Within TASK on r²SCAN+rVV10 geometries, 2H-MoS2 (P63/mmc) with P on 6.25% of the S sites (2.3×10²¹ cm⁻³) (bulk layered crystal, periodic array of neutral dopants, at the undoped r2SCAN+rVV10 lattice, no spin-orbit coupling) (remark: not checked against measurements) is found to have an energy of the conduction valley at K relative to the valley between Γ and K (undoped host) of -0.072 eV and a change on doping in the energy of the conduction valley at K relative to the valley between Γ and K of 0.048 eV.